First-principles data

| formula | symmetry | system | theory | remark | result |
|---|---|---|---|---|---|
| β-gallia | C2/m | complex formed by a substitutional C impurity at the O site and a substitutional Zr impurity at the Ga site, charge -1, on the Ga site with 6 O at 1.94 to 2.08 Å and the O site with 4 Ga at 1.87 to 2.08 Å | r2SCAN | such values missed their lab check | initial-state O 1s core-level binding energy shift relative to the pristine crystal for an atom 2.2 Å from the defect center -0.45 eV; initial-state O 1s core-level binding energy shift relative to the pristine crystal for an atom 2.3 Å from the defect center -0.87 eV; initial-state O 1s core-level binding energy shift relative to the pristine crystal for an atom 2.4 Å from the defect center -0.24 eV; initial-state O 1s core-level binding energy shift relative to the pristine crystal for an atom 2.6 Å from the defect center -0.47 eV; initial-state O 1s core-level binding-energy shift relative to the perfect crystal (single atom 3.1 Å from the defect center, lower value of the 2 inequivalent sites at that distance) -0.97 eV; initial-state chemical shift of the oxygen 1s binding energy, referenced to the perfect lattice, for the atom with the higher value of 2 distinct kinds lying 3.1 Å from the centre of the defect -0.50 eV |
| HfZrO4 | Pc | Sr on Hf's site next to interstitial H, polar orthorhombic phase, Hf and Zr in alternate (001) planes, charge -1 | r2SCAN | such values missed their lab check | initial-state O 1s core-level binding energy shift relative to the pristine crystal for an atom 3.1 Å from the defect center -0.17 eV; initial-state O 1s core-level binding energy shift relative to the pristine crystal for an atom 3.2 Å from the defect center -0.15 eV; O 1s BE shift vs. the defect-free crystal in the initial-state approximation (single atom 3.5 Å from the defect centre, 3rd highest in value of 3 environments at this distance) -0.56 eV; initial-state O 1s core-level binding energy shift relative to the pristine crystal for an atom 3.5 Å from the defect center (2nd highest value among 3 inequivalent site types at that distance) -0.43 eV; initial-state O 1s ΔBE referenced to the defect-free host (1 atom, distance to defect center 3.5 Å, algebraic maximum over 3 nonequivalent sites at that distance) -0.15 eV |
| monoclinic HfO2 | P21/c | F on O's site next to La on Hf's site, charge 0, on the O site with 3 Hf at 2.04 to 2.14 Å | r2SCAN | such values missed their lab check | initial-state O 1s core-level binding energy shift relative to the pristine crystal for an atom 3.3 Å from the defect center -0.25 eV; initial-state O 1s core-level binding energy shift relative to the pristine crystal for an atom 3.4 Å from the defect center -0.17 eV; initial-state O 1s core-level binding energy shift relative to the pristine crystal for an atom 3.6 Å from the defect center 0.07 eV; initial-state contribution to the O 1s XPS binding-energy shift from the pristine crystal, averaged over 2 atoms 3.7 Å from the defect centre 0.01 eV; initial-state O 1s core-level binding energy shift relative to the pristine crystal for an atom 3.8 Å from the defect center 0.09 eV; initial-state O 1s core-level binding energy shift relative to the pristine crystal for an atom 4.6 Å from the defect center 0.21 eV |
| cubic yttrium(III) oxide | - | complex formed by a substitutional Ge impurity at the Y site and a substitutional N impurity at the O site, charge 0, on the Y site with 6 O at 2.25 to 2.33 Å | r2SCAN | such values missed their lab check | initial-state O 1s core-level binding energy shift relative to the pristine crystal for an atom 4.0 Å from the defect center -0.12 eV; initial-state O 1s core-level binding energy shift relative to the pristine crystal for an atom 5.0 Å from the defect center -0.20 eV |
| α-quartz silicon dioxide | - | complex formed by a substitutional Al impurity at the Si site and Na in an interstitial position, charge 0 | r2SCAN | such values missed their lab check | initial-state O 1s core-level binding energy shift relative to the pristine crystal for an atom 3.2 Å from the defect center 0.22 eV; initial-state O 1s core-level binding-energy shift relative to the perfect crystal (single atom 3.4 Å from the defect center, lower value of the 2 inequivalent sites at that distance) 0.47 eV; initial-state chemical shift of the oxygen 1s binding energy, referenced to the perfect lattice, for the atom with the higher value of 2 distinct kinds lying 3.4 Å from the centre of the defect 0.60 eV; initial-state Si 2p core-level binding energy shift relative to the pristine crystal for an atom 3.5 Å from the defect center -0.60 eV; initial-state O 1s core-level binding energy shift relative to the pristine crystal for an atom 3.5 Å from the defect center 0.64 eV; initial-state Si 2p core-level binding energy shift relative to the pristine crystal for an atom 3.9 Å from the defect center -0.60 eV |
| monoclinic ZrO2 | P21/c | Ca on Zr's site next to Si on Zr's site, charge -2 | r2SCAN | such values missed their lab check | initial-state chemical shift of the oxygen 1s binding energy, referenced to the perfect lattice, for the atom with the higher value of 2 distinct kinds lying 3.9 Å from the centre of the defect -0.28 eV; initial-state O 1s core-level binding energy shift relative to the pristine crystal for an atom 4.3 Å from the defect center -0.80 eV |
| alpha-Al2O3 | R-3c | F on O's site next to Zr on Al's site, charge -2 | r2SCAN | such values missed their lab check | initial-state O 1s core-level binding energy shift relative to the pristine crystal for an atom 2.3 Å from the defect center -1.21 eV; initial-state O 1s core-level binding energy shift relative to the pristine crystal for an atom 2.5 Å from the defect center -1.05 eV; initial-state O 1s core-level binding energy shift relative to the pristine crystal for an atom 2.6 Å from the defect center -1.05 eV; initial-state O 1s core-level binding-energy shift relative to the perfect crystal (single atom 2.7 Å from the defect center, lower value of the 2 inequivalent sites at that distance) -1.18 eV; initial-state chemical shift of the oxygen 1s binding energy, referenced to the perfect lattice, for the atom with the higher value of 2 distinct kinds lying 2.7 Å from the centre of the defect -1.12 eV; O 1s BE shift vs. the defect-free crystal in the initial-state approximation (single atom 3.1 Å from the defect centre, 3rd highest in value of 3 environments at this distance) -1.01 eV |
| hexagonal lanthanum(III) oxide | P-3m1 | complex formed by a substitutional Si impurity at the La site and the O self-interstitial, charge -1, on the O site with 4 La at 2.37 to 2.45 Å | r2SCAN | such values missed their lab check | initial-state O 1s core-level binding energy shift relative to the pristine crystal for an atom 1.6 Å from the defect center 0.28 eV; initial-state contribution to the O 1s XPS binding-energy shift from the pristine crystal, averaged over 2 atoms 1.7 Å from the defect centre 0.30 eV; initial-state O 1s core-level binding energy shift relative to the pristine crystal for an atom 2.4 Å from the defect center -0.33 eV; initial-state O 1s core-level binding energy shift relative to the pristine crystal for an atom 2.6 Å from the defect center -0.43 eV; initial-state O 1s core-level binding-energy shift relative to the perfect crystal (single atom 3.9 Å from the defect center, lower value of the 2 inequivalent sites at that distance) -0.48 eV; initial-state O 1s core-level binding energy shift relative to the pristine crystal, averaged over 2 atoms at 3.9 Å from the defect center (higher value of 2 inequivalent site types at that distance) -0.39 eV |